Simulation summary

r2SCAN+rVV10 predicts that RbMnPuS3 (Cmcm) has an effective mass of electrons of 1.20 m_0.
r²SCAN predicts that NbVIr2Sn2 intermetallic (Pm) has an effective mass of electrons of 0.47 m_0.
r2SCAN+rVV10 gives TeSO5 (P-1) an effective mass of electrons of 6.50 m_0.
r2SCAN+rVV10 predicts that magnesium mercury chloride (MgHg2Cl6) (P-1) has an effective mass of electrons of 0.52 m_0.
r2SCAN+rVV10 predicts that ordered RbI0.2Cl0.8 (C2/m) has an effective mass of electrons of 0.42 m_0.
r2SCAN+rVV10 gives barium gold phosphide (Ba2AuP) (R3m) an effective mass of electrons of 0.47 m_0.
r²SCAN gives strontium vanadium oxide (SrV3O9) (C222_1) an effective mass of electrons of 6.50 m_0.
r²SCAN gives sodium gallium germanide (Na5GaGe2) (P2_1/m) an effective mass of electrons of 0.16 m_0.
r2SCAN+rVV10 gives WMoTe4 (Cmm2) an effective mass of electrons of 0.73 m_0.
r²SCAN predicts that ordered In0.5Al0.5F3 (P-31c) has an effective mass of electrons of 0.61 m_0.
r²SCAN gives potassium gadolinium vanadium oxide (K3GdV2O8) (P2_1/m) an effective mass of electrons of 10.00 m_0.
r2SCAN+rVV10 gives BaMg2Bi2 intermetallic (I4/mmm) an effective mass of electrons of 0.35 m_0.
r²SCAN predicts that copper chromium tantalum sulfide (Cu2Cr3TaS8) (Pmna) has an effective mass of electrons of 0.63 m_0.
r2SCAN+U+rVV10 gives manganese titanium oxide (Mn5TiO12) (C2/m) an effective mass of electrons of 1.50 m_0.
r²SCAN predicts that rubidium lithium silver fluoride (Rb2LiAgF6) (Fm-3m) has an effective mass of electrons of 5.40 m_0.
r²SCAN gives Sr2P2S6 (P2_1/c) an effective mass of electrons of 1.40 m_0.
r2SCAN+U gives Cr4O3F9 (P1) an effective mass of electrons of 8.70 m_0.
r2SCAN+rVV10 gives AgSbSe2 (C2/c) an effective mass of electrons of 0.52 m_0.
r²SCAN predicts that sodium yttrium indium oxide (Na3Y2InO6) (C2/m) has an effective mass of electrons of 0.44 m_0.
r²SCAN predicts that TlPuVO6 (C2) has an effective mass of electrons of 20.00 m_0.
r2SCAN+U predicts that zinc aluminum vanadium oxide (ZnAlVO4) (Imma) has an effective mass of electrons of 4.70 m_0.
r²SCAN gives ThCeN3H (P3m1) an effective mass of electrons of 14.00 m_0.
r²SCAN gives SnZnAsP (Cc) an effective mass of electrons of 0.07 m_0.
r2SCAN+rVV10 gives C6H6N4O4 (Cc) an effective mass of electrons of 4.10 m_0.
r²SCAN gives potassium nickel selenide (K2Ni3Se4) (Fddd) an effective mass of electrons of 1.10 m_0.
r2SCAN+rVV10 predicts that C7H7Cl2CuN7 (P-1) has an effective mass of electrons of 46.00 m_0.
r²SCAN predicts that KSrAsO4 (P212121) has an effective mass of electrons of 0.47 m_0.
r2SCAN+rVV10 gives lithium aluminum telluride (LiAlTe2) (I-42d) an effective mass of electrons of 0.40 m_0.
r2SCAN+U gives Sr2ScMoO6 (C2/m) an effective mass of electrons of 0.99 m_0.
r2SCAN+rVV10 gives In2TeSe2 (I41md) an effective mass of electrons of 0.21 m_0.
r2SCAN+rVV10 predicts that FeRbSeS (Immm) has an effective mass of electrons of 6.50 m_0.
r2SCAN+rVV10 gives Ag3CuCl8 (C2/m) an effective mass of electrons of 3.70 m_0.